Calculated properties

formula	system	theory	remark	⁷¹Ga quadrupole coupling C_Q (eQV_zz/h) [MHz]
InGaZnO<sub>4</sub> in a low-density amorphous state at 5.24 g/cm³	Ga atom (bonded to 4 O; 1.80 Å from the defect) at an O vacancy (charge 0; the missing O was bonded to 2 Ga and 1 Zn; nearest metals Ga at 1.7 Å, Ga at 1.8 Å, Zn at 1.9 Å, Zn at 2.9 Å and Zn at 3.6 Å)	LAK on r2SCAN geometries	such values missed their lab check; a learned potential made the glass	-18.5